First-principles data

r2SCAN on HSE06 geometries predicts that a Zr atom occupying a Si lattice site paired with a missing O atom (ZrSi–VO) in α-quartz silicon(IV) oxide [P3221] (charge +1, spin 1/2, about C1 symmetry, nucleus: O with 2 Si at 1.61 Å, 3.77 Å from the atom with the most spin) (remark: this charge is never the stable one; in a test radical the isotropic part was over 25% off the all-electron value) has an isotropic ¹⁷O hyperfine coupling a of -2.41 MHz and an axial ¹⁷O hyperfine coupling b (A∥ = a + 2b) of -0.56 MHz.

DD-PBE0 on HSE06 geometries predicts that a Si atom occupying a Hf lattice site (SiHf) in ordered Hf0.5Zr0.5O2 [Pc] (polar orthorhombic phase, Hf and Zr in alternate (001) planes, charge -1, spin 1/2, about C1 symmetry, nucleus: O with 1 Si at 1.69 Å and 2 Zr at 2.09 to 2.27 Å, 1.69 Å from the atom with the most spin) has an isotropic ¹⁷O hyperfine coupling a of -36.0 MHz, an axial ¹⁷O hyperfine coupling b (A∥ = a + 2b) of -6.49 MHz, a quadrupole coupling eQVzz/h of ¹⁷O of -3.39 MHz and a net spin on the atom (in its Voronoi cell) of 0.040 electrons.

HSE06 hybrid DFT gives the N interstitial (N_i) in m-hafnium(IV) oxide (charge 0, spin 1/2, about C1 symmetry, nucleus: O with 3 Hf at 2.04 to 2.16 Å, 2.5 Å from the atom with the most spin) an isotropic ¹⁷O hyperfine coupling a of -15.0 MHz, an axial ¹⁷O hyperfine coupling b (A∥ = a + 2b) of -9.02 MHz, a quadrupole coupling eQVzz/h of ¹⁷O of 0.95 MHz, a field-gradient asymmetry η of 0.85, a net spin on the atom (in its Voronoi cell) of 0.051 electrons and a net s spin on the atom (in its PAW sphere) of 0.002 electrons.

r2SCAN on HSE06 geometries gives a Pt atom occupying a Zn lattice site (PtZn) in wurtzite zinc monoxide (charge +2, spin 1, about C3v symmetry, nucleus: O with 1 Pt at 2.03 Å and 3 Zn at 2.05 Å, 2.03 Å from the atom with the most spin) (remark: the ground state is unsure; in a test radical the isotropic part was over 25% off the all-electron value) an isotropic ¹⁷O hyperfine coupling a of -3.05 MHz and an axial ¹⁷O hyperfine coupling b (A∥ = a + 2b) of 1.52 MHz.

PBEsol on HSE06 geometries gives antisite Zn on the In sublattice (ZnIn) in InGaZnO4 (indium gallium zinc oxide) [P2/m] (Ga and Zn ordered in rows, charge 0, spin 1/2, on the In site with 6 O at a mean 2.19 Å, about C2h symmetry, nucleus: O with 2 Zn at 2.00 to 2.04 Å and 2 In at 2.18 Å, with the most spin, mean of 4 alike) an isotropic ¹⁷O hyperfine coupling a of -10.8 MHz, an axial ¹⁷O hyperfine coupling b (A∥ = a + 2b) of -20.8 MHz, a quadrupole coupling eQVzz/h of ¹⁷O of -2.22 MHz and a net spin on the atom (in its Voronoi cell) of 0.134 electrons.

DD-PBE0 on HSE06 geometries gives La on Al's site in α-Al2O3 [R-3c] (charge +2, spin 1, about C1 symmetry, nucleus: O with 4 Al at 1.86 to 1.99 Å, 2.57 Å from the atom with the most spin) an isotropic ¹⁷O hyperfine coupling a of -2.50 MHz, an axial ¹⁷O hyperfine coupling b (A∥ = a + 2b) of -2.75 MHz, a quadrupole coupling eQVzz/h of ¹⁷O of 2.11 MHz and a net spin on the atom (in its Voronoi cell) of 0.029 electrons.

DD-PBE0 on HSE06 geometries predicts that a Si atom occupying a Zr lattice site (SiZr) in m-zirconium(IV) oxide (charge +1, spin 1/2, about C1 symmetry, nucleus: O with 3 Zr at 2.08 to 2.17 Å, 2.71 Å from the atom with the most spin) has an isotropic ¹⁷O hyperfine coupling a of -5.25 MHz, an axial ¹⁷O hyperfine coupling b (A∥ = a + 2b) of -4.99 MHz, a quadrupole coupling eQVzz/h of ¹⁷O of 1.04 MHz and a net spin on the atom (in its Voronoi cell) of 0.027 electrons.

HSE06 hybrid DFT predicts that a B atom occupying a Ge lattice site (BGe) in α-quartz germanium(IV) oxide (charge 0, spin 1/2, about C1 symmetry, nucleus: O with 1 Ge at 1.78 Å, with the most spin) has an isotropic ¹⁷O hyperfine coupling a of -37.1 MHz, an axial ¹⁷O hyperfine coupling b (A∥ = a + 2b) of -138 MHz, a quadrupole coupling eQVzz/h of ¹⁷O of -15.0 MHz, a field-gradient asymmetry η of 0.81, a net spin on the atom (in its Voronoi cell) of 0.959 electrons and a net s spin on the atom (in its PAW sphere) of 0.012 electrons.

DD-PBE0 on HSE06 geometries gives a Cu atom occupying a Ti lattice site (CuTi) in tetragonal strontium titanium trioxide (charge -1, spin 1, about C1 symmetry, nucleus: O with 2 Ti at 1.97 Å and 2 Sr at 2.67 to 2.73 Å, 5.84 Å from the atom with the most spin) (remark: some of the distortion may be the host's own) an isotropic ¹⁷O hyperfine coupling a of -2.28 MHz, an axial ¹⁷O hyperfine coupling b (A∥ = a + 2b) of -0.80 MHz, a quadrupole coupling eQVzz/h of ¹⁷O of -1.27 MHz and a net spin on the atom (in its Voronoi cell) of 0.009 electrons.